Calculated properties

Formula, Symmetry, Method, CBM effective mass [m0]
trigonal In₅Ga₃S₈, P3m1, r2SCAN+D3(BJ), 0.20